Computed values

Q: What does DFT (LDA) give for a nanosheet of FeCuO (P4/nmm) (layer count 2) (remark: not the ground state)?
A: The density of states N(E) averaged over approximately E_F ± 0.2 eV is 0.729 states/eV per atom, the near-E_F spin polarization is -39.14 % and the maximum local spin moment is 2.780 μ_B.

Task: estimate the r2SCAN+D3(BJ)+SOC result for a substitutional Ti impurity at the Hf site (14-fold site) in Hf₄O (Pm-3m) (1/32 substitution) (remark: doubtful: it includes the strain energy of another functional's geometry).
Answer: substitution energy 0.09 eV

Q: What does DFT (r2SCAN) give for SrMgAlSn₂ (I-4m2)?
A: The density of states N(E) averaged over approximately E_F ± 0.4 eV is 0.321 states/eV per atom.

Task: estimate the DFT (r2SCAN) result for the Ca₂CrNbO₆(0 1 0) surface (P2₁/c) (film thickness 8.2 Å) (remark: not the ground state).
Answer: maximum local spin moment 2.514 μ_B

Q: What does hybrid DFT (HSE06) give for the YGeS(1 0 0) surface (I4/mmm) (film thickness 7.5 Å)?
A: The density of states N(E) averaged over approximately E_F ± 0.2 eV is 0.300 states/eV per atom.

Q: What does PET-OMAD-S (machine-learned potential) give for Ca3LaPt2Si2 (Pm)?
A: The volume is 24.0 Å³ per atom.

Q: What does DFT (LDA) give for a neutral Al vacancy (next to 6 Al, 3 Ga and 3 Zn) in Zn2Ga2Al3 (P-1) (28-atom cell)?
A: The density of states N(E) averaged over approximately E_F ± 0.4 eV is 0.373 states/eV per atom.

Q: What does MACE-MPA-0 (machine-learned potential) give for a substitutional P impurity at the O site (site 1 of 3) in a sheet of arsenic dioxide (1/16 substitution)?
A: The substitution energy is 3.61 eV.

Q: What does MS0 give for Cu₂HgSiS₃Se (Cm) (remark: doubtful: it includes the strain energy of another functional's geometry)?
A: The ΔH_f is -0.35 eV per atom.

Task: estimate the DFT (r2SCAN) result for the ordered ZnS₀.₂₅Se₀.₇₅(11-20) surface (P3m1) (film thickness 3.9 Å).
Answer: computed minimum vertical band gap 3.339 eV

Q: What does DFT-PBEsol give for ordered In₀.₅Ga₁.₅NAs (Cm) (remark: without LO-TO splitting)?
A: The highest Γ-point phonon frequency is 526 1/cm.

Task: estimate the DFT-PBEsol result for the InAl₂BAs₄(11-20) surface (R3m) (film thickness 3.9 Å).
Answer: specific surface energy 0.42 J/m²

Q: What does DFT-PBEsol give for the C40 niobium disilicide(11-20) surface (P6₄22) (film thickness 6.4 Å) (remark: doubtful)?
A: The density of states N(E) averaged over approximately E_F ± 0.2 eV is 0.457 states/eV per atom.

Q: What does PET-MAD-S 1.6 (machine-learned potential) give for a neutral Mg antisite on the Ag site in Mg₄RhPd₂Ag (R-3m) (32-atom simulation cell, with respect to the elemental phases)?
A: The E_form is 0.43 eV.

Task: estimate the PET-MAD-S 1.6 (machine-learned potential) result for ordered Cd₀.₂Zn₀.₈S₀.₈Se₀.₂ (I-4m2).
Answer: ΔH_f -0.94 eV per atom

Q: What does rVV10 give for a nanosheet of ScSbSe₃ (R3m) (1-layer-thick film)?
A: The ΔH_f is -0.87 eV per atom.

Q: What does LDA+U give for the K₂NiO₂(1 1 0) surface (I4/mmm) (film thickness 11.1 Å)?
A: The specific surface energy is 0.34 J/m².

Q: What does B3LYP give for a neutral N vacancy (site 2 of 2) in MoNCl3 (P-1) (40-atom cell)?
A: The computed max. energy gap near E_F is 1.065 eV, the computed energy separation between the highest filled and lowest empty states is 0.789 eV and the total spin moment per cell is 3 μ_B.

Task: estimate the hybrid DFT (HSE06) result for a substitutional Cl impurity at the S site in RhBiS₂ (R-3m) (1/14 substitution).
Answer: density of states N(E) averaged over approximately E_F ± 0.4 eV 0.139 states/eV per atom

Q: What does DFT (LDA) give for a substitutional Pb impurity at the Mg site in MgZr₂In (P4/mmm) (1/8 substitution)?
A: The density of states N(E) averaged over approximately E_F ± 0.4 eV is 0.837 states/eV per atom.

Q: What does DFT (r2SCAN) give for the Ru₄Rh₃(0001) surface (P6₃/m) (film thickness 6.4 Å)?
A: The density of states N(E) averaged over approximately E_F ± 0.2 eV is 1.601 states/eV per atom.

Q: What does optB88-vdW give for Pd₃NiSi₃Ge (Pm)?
A: The density of states N(E) averaged over approximately E_F ± 0.4 eV is 0.294 states/eV per atom.

Task: estimate the DFT-PBEsol result for a substitutional Cu impurity at the Rh site in MgScRhZn (F-43m) (1/8 substitution).
Answer: density of states N(E) averaged over approximately E_F ± 0.4 eV 0.577 states/eV per atom

Q: What does r2SCAN+rVV10 give for a neutral Cu vacancy (next to 8 Cu) in RuNiCu₉Al (P3m1) (36-atom simulation cell, with respect to the elemental phases)?
A: The E_form is 1.13 eV.

Q: What does DFT-PBEsol give for the Sc₂InS(11-20) surface (R3m) (film thickness 5.3 Å)?
A: The density of states N(E) averaged over approximately E_F ± 0.2 eV is 0.892 states/eV per atom.

Q: What does AM05 give for the lanthanum titanium trioxide(1 0 0) surface (C2/m) (film thickness 13.1 Å)?
A: The density of states N(E) averaged over approximately E_F ± 0.2 eV is 0.257 states/eV per atom.

Task: estimate the DFT-PBEsol result for a neutral Zr vacancy (site 4 of 4) in HfZr₄Nb₂N₇ (Cm) (42-atom simulation cell, with respect to the elemental phases).
Answer: E_form 3.24 eV

Q: What does DFT (r2SCAN) give for a substitutional Sb impurity at the Ge site (next to 2 Ge and 2 Sn) in ordered Sn₀.₅Ge₀.₅ (P-4m2) (1/16 substitution)?
A: The density of states N(E) averaged over approximately E_F ± 0.4 eV is 0.137 states/eV per atom.

Task: estimate the DFT (r2SCAN) result for a substitutional Pb impurity at the Al site (site 2 of 2) in InAl₂B₂As₅ (Cm) (1/6 substitution).
Answer: substitution energy 2.70 eV

Task: estimate the hybrid DFT (HSE06) result for a substitutional Fe impurity at the Cu site in ScCoCuSn (F-43m) (1/8 substitution).
Answer: substitution energy 0.55 eV

Q: What does DFT-PBEsol give for NaHgF3 (R3c)?
A: The Voigt–Reuss–Hill shear modulus is 14.14 GPa, the Hill-averaged Young's modulus is 38.34 GPa, the elastic constant C11 is 73.31 GPa, the elastic constant C12 is 45.35 GPa, the elastic constant C13 is 34.12 GPa and the elastic constant C33 is 45.15 GPa.

Task: estimate the DFT (r2SCAN) result for a neutral Se vacancy (site 2 of 2) in Ge₇S₂Se₂Te₃ (Cm) (56-atom simulation cell, with respect to the elemental phases).
Answer: E_form 2.71 eV